DFT results

Crystal & Symmetry & Method & Enthalpy of mixing ΔH_mix from the Imm2 end members In₄AlP₃As₂ and In₄AlP₃Sb₂ [meV atom⁻¹] \\
\hline
Al1 As1 In4 P3 Sb1 & No. 8 & hybrid DFT (HSE06) & 3.109 \\